We ran r2SCAN on Au₂ZrSc (Pm) (remark: metallic, and in good metals electrons carry most of the heat) and found that its bulk modulus divided by modulus of rigidity is 3.97, its P-wave velocity VP is 3.94 km s⁻¹, its transverse sound velocity is 1.71 km s⁻¹, its average sound speed v_avg is 1.93 km s⁻¹, its θD is 211 K and its minimum phonon thermal conductivity is 0.55 W m⁻¹ K⁻¹.

We ran HSE06 on Er2Sn2O7 (Fd-3m) (remark: 4f levels left out) and found that its computed VBM–CBM gap is 4.5 eV.

We ran r2SCAN+rVV10 on C₁₆H₂₂Cl₂N₂O₆PdS₂ (P1̄) and found that its ⟨V_Bader⟩(Cl) is 32.9 Å^3.

We ran r2SCAN+rVV10 on Rb₅H₄At (C2/m) and found that its V/N is 32 Å3/atom.

When lukechangite Na₃Ce₂C₄O₁₂F is calculated with r2SCAN+U, the C11 is 164 GPa, the C12 is 74.5 GPa, the C13 is 39.7 GPa, the C33 is 134 GPa and the C44 is 13.0 GPa.

When RuIn2 (P4/mmm) is calculated with r2SCAN, the absorptive part of the interband relative permittivity at 0.5 eV is 15, the absorptive part of the interband relative permittivity at 0.75 eV is 7.4, the absorptive part of the interband relative permittivity at 1 eV is 4.4, the absorptive part of the interband relative permittivity at 1.25 eV is 4.2, the absorptive part of the interband relative permittivity at 1.5 eV is 5.1 and the absorptive part of the interband relative permittivity at 2 eV is 5.5.

When AgPdHf (C2/m) is calculated with r2SCAN, the DOS at EF is 0.33 per eV per atom.

We ran r2SCAN+U on Cs2UI2Cl4 (I4/mmm) and found that its formation energy relative to the convex hull is 8 meV per atom and its D_calc is 4.15 g cm⁻³.

We ran r2SCAN on ZnNi₃Ca₂P₄ (P4̄m2) and found that its absorptive part of the interband relative permittivity at 3 eV is 10 and its absorptive part of the interband relative permittivity at 5 eV is 9.3.

When Pt₃YCa₂ (Cmmm) is calculated with r2SCAN, the V/N is 21 Å3/atom.

When Sn₂InMg₆ (Immm) is calculated with r2SCAN, the ρλ along the worst axis is 12.7 ×10⁻¹⁶ Ω m².

We ran r2SCAN on IrCs₂O₂F₄ (C2/m) and found that its formation energy relative to the convex hull is 16 meV per atom, its cohesive energy of the solid is 3.97 eV per atom, its D_calc is 5.55 g cm⁻³ and its DFT+SOC formation energy is -2.020 eV per atom.

We ran r2SCAN+rVV10 on Ba₆AsSe₂Cl₃ (C2/m) and found that its Ba 5d partial density of states at the Fermi level per eV per Ba atom is 0.58, its As 4s partial density of states at the Fermi level per eV per As atom is 0.001, its As 4p partial density of states at the Fermi level per eV per As atom is 0.045, its Se 4p partial density of states at the Fermi level per eV per Se atom is 0.028 and its Cl 3p partial density of states at the Fermi level per eV per Cl atom is 0.023.

We ran r2SCAN+rVV10 on Tl2GeS3 (P-1) and found that its valence-band hole effective mass at an angle of 9° to a is 0.50 m_e, its effective hole mass 19° away from the [101̄] direction is 0.76 m_e and its effective mass of holes at 9° to the ac-plane normal is 3.6 m_e.

When Co12In4C3 (P4/mmm) is calculated with r2SCAN, the net magnetic moment μ is 0.1 Bohr magnetons per atom.

When Na₃SbO₄ (sodium orthoantimonate) (P2/c) is calculated with r2SCAN, the effective electron mass at 2° to the ab-plane normal is 0.37 m_e, the electron effective mass along [010] is 0.42 m_e and the effective electron mass at 2° to the a direction is 0.47 m_e.